Simulation summary

Within G0W0@ωB97X-D3(BJ)//ωB97X-D3(BJ), gaseous BMe2(NHtBu) (name: (tert-butylamino)dimethylborane) (remark: not checked against measurements) is found to have a binding energy of occupied level 15, counted from the highest, with levels of like energy grouped of 21.7 eV, a binding energy of occupied level 16, counted from the highest, with levels of like energy grouped of 22.5 eV, a binding energy of occupied level 17, counted from the highest, with levels of like energy grouped of 24.5 eV and a binding energy of occupied level 18, counted from the highest, with levels of like energy grouped of 27.7 eV.
Within G0W0@ωB97X-D3(BJ)//ωB97X-D3(BJ), gaseous BCpCl2 (name: dichloro(cyclopentadienyl)borane) (remark: not checked against measurements) is found to have a binding energy of occupied level 15, counted from the highest, with levels of like energy grouped of 22.8 eV, a binding energy of occupied level 16, counted from the highest, with levels of like energy grouped of 25.3 eV, a binding energy of occupied level 17, counted from the highest, with levels of like energy grouped of 26.2 eV and a binding energy of occupied level 18, counted from the highest, with levels of like energy grouped of 27.0 eV.